DFT results

SiCl$_2$(ads) on W(110)
functional: rev-vdW-DF2
remark: some starts fell apart, so it may be short-lived
minimum bond length from adsorbed-species chlorine to surface tungsten: 2.60 Å
minimum bond length from adsorbed-species silicon to surface tungsten: 2.43 Å
max. Cl-Si bond length (adsorbate): 2.26 Å

MoOCl$_4$(ads) on bare monoclinic-phase WO$_3$(001), molecular adsorption, coverage 0.92 nm⁻²
functional: r2SCAN+rVV10
min. d(Cl–W), adsorbate Cl to surface W: 2.81 Å
min. d(Mo–O), adsorbate Mo to surface O: 2.26 Å
largest-magnitude change in Mo-Cl bond length on adsorption (signed): 0.159 Å
largest-magnitude change in Mo-O bond length on adsorption (signed): 0.003 Å